crystal	space group	functional	V/N [Å³/atom]
Ge₇Si₅	Cm	Tersoff (force field)	21.5